Calculated properties

According to r2SCAN+rVV10, a Br atom (bonded to 3 Pt of the surface) of reacted HBr (split into Br (on Pt) and H (on Pt)) on Pt(111) (clean surface) (surface coverage 0.94 nm⁻²) (remark: other products may be lower) has a distance from Br to the nearest surface Pt atom of 2.57 Å, a Br-Pt bond length to surface (max) of 2.58 Å and a z − z(top heavy atom of the adsorbate-free surface) of 1.9 Å.